First-principles data

* YAl4BN6 in P3m1, at 12 GPa: DFT-r2SCAN conduction-band effective mass 1.72 m_0
* In2GaAl3Sb6 in Cm, monoclinic: DFT (LDA) conduction-band effective mass 0.06 m_0
* MoTeBr in F-43m: DFT-PBE conduction-band effective mass 0.87 m_0
* MgLa2O4 in I4/mmm, tetragonal, +1.6% [110] uniaxial strain: PBE+rVV10L conduction-band effective mass 0.58 m_0
* Na2PdC2 in P-3m1, +2% biaxial strain in the (0001) plane, other dimensions held: DFT-PBEsol conduction-band effective mass 0.21 m_0
* Ca5ZnO6 in P-6m2, hexagonal: DFT-PBE conduction-band effective mass 0.50 m_0
* MoSeTe in P-6m2, hexagonal, biaxially strained by +0.75% in the (0001) plane: rev-vdW-DF2 (remark: doubtful: the gap is so narrow that the bands may be inverted) conduction-band effective mass 0.67 m_0
* Ca2PbHfO6 in I4/m, tetragonal: DFT-PBEsol conduction-band effective mass 0.41 m_0
* LaScB2S6 in R-3, rhombohedral: AM05 conduction-band effective mass 1.02 m_0
* CaLaScO4 in I4mm: DFT-PBE conduction-band effective mass 0.80 m_0
* TlPbI3 in Cmcm, orthorhombic, shear strain of +3% between the [001] and [100] directions: DFT-PBE conduction-band effective mass 0.37 m_0
* ordered LiTa0.5Nb0.5O3 in R3, rhombohedral, biaxially strained by +2.4% in the (0001) plane: DFT-r2SCAN (remark: doubtful) conduction-band effective mass 1.35 m_0
* LaAlNb2O8 in Cm, monoclinic: DFT-r2SCAN conduction-band effective mass 1.27 m_0
* CdZnGeO4 in Imma: DFT-PBEsol conduction-band effective mass 0.19 m_0
* Ta3VO10 in Pm, monoclinic, biaxially strained by +3% in the (001) plane: DFT-PBEsol (remark: doubtful) conduction-band effective mass 3.64 m_0
* InScAsCl in R3m, rhombohedral, P = 8 GPa: rev-vdW-DF2 (remark: doubtful) conduction-band effective mass 1.32 m_0
* ordered In1.5Ga0.5O3 in R3, rhombohedral: DFT-PBEsol conduction-band effective mass 0.14 m_0
* Cd2ZnSeTe2 in P3m1, trigonal, biaxially strained by +1.5% in the (0001) plane: DFT-PBEsol conduction-band effective mass 0.06 m_0
* GeZnO2 in P4mm, tetragonal: rVV10 (remark: doubtful) conduction-band effective mass 0.98 m_0
* GeSb2Se4 in R3m, rhombohedral: DFT (LDA) (remark: doubtful: the gap is so narrow that the bands may be inverted) conduction-band effective mass 0.17 m_0
* ordered Mg0.25Zn0.75O in P3m1, trigonal, biaxially strained by +2.4% in the (0001) plane: DFT-r2SCAN conduction-band effective mass 0.24 m_0
* rhombohedral BaTiO3, biaxially strained by +1.6% in the (10-10) plane: DFT-PBEsol conduction-band effective mass 1.05 m_0; vs lab value: unstrained BaTiO3 (P4mm): electron mass 6.5 m_e
* Sn3PO4F3 in R3: LAK conduction-band effective mass 0.85 m_0
* AlTaO4 in C2/m, monoclinic, biaxially strained by -1% in the (001) plane: DFT-PBE conduction-band effective mass 1.14 m_0